[rMS-RPBEl] NbGeTe4, two-dimensional structure: E_vac − EF = 4.29 eV
[MS-PBEl] HfNb2C3 in P-3m1, #164, (10-10) facet, d_slab = 8.3 Å: N(E) within ~0.2 eV of EF = 0.348 states/eV per atom
[DFT (PBEsol)] VSi2 in P3_212, #153: N(E) within ~0.4 eV of EF = 0.470 states/eV per atom
[vdW-DF2] TiAuIn2 in P4/mmm, #123: N(E) within ~0.4 eV of EF = 0.581 states/eV per atom
[r2SCAN meta-GGA] geikielite (MgTiO3) in R-3, Ga substituting for Ti, 1 in 8: total magnetic moment per cell = 1 Bohr magnetons, largest single-site spin moment (m_max) = 0.190 Bohr magnetons
[r2SCAN meta-GGA] BaZrPd2Sb2 in P-3m1, (10-10) surface, 11.8 Å film: E_vac − EF = 4.13 eV
[r2SCAN meta-GGA] Ni4InSb in Cmcm: N(E) within ~0.4 eV of EF = 0.626 states/eV per atom
[DFT (PBEsol)] VPd in Pnma, #62: N(E) within ~0.4 eV of EF = 1.263 states/eV per atom
[r²SCAN+D3(BJ)-ATM] Mg2Rh2Zn in P4/mbm: calculated band gap = 0.00 eV
[HSE06 hybrid DFT] Ta11TiSn2Pb2 in C2, #5: N(E) within ~0.4 eV of EF = 0.749 states/eV per atom
[r2SCAN meta-GGA] MgIn5O8 in F-43m, #216: refractive index at 589 nm = 1.138, k (589 nm) = 0.251, refractive index at 193 nm = 1.869, k (193 nm) = 0.556
[r2SCAN meta-GGA] Ta5Mn4Fe in P4/mmm, #123: spin polarization around the Fermi energy = 47.40 %, largest single-site spin moment (m_max) = 1.370 Bohr magnetons
[DFT-LDA] ordered Sr0.5Ca0.5Y2O4 in F-43m, #216: formation energy = -3.71 eV/atom
[HSE06 hybrid DFT] ScNiGa in Imma: N(E) within ~0.4 eV of EF = 0.446 states/eV per atom
[optB88-vdW] HfZrTa2Te8 in P-3m1, S substituting for Te (site 1 of 4), 1 in 24: N(E) within ~0.4 eV of EF = 0.478 states/eV per atom
[DFT (PBEsol)] Sc5Pt4Sn in P4/mmm, #123, zirconium replacing scandium (site 3 of 3), 1/20 substitution: N(E) within ~0.4 eV of EF = 0.696 states/eV per atom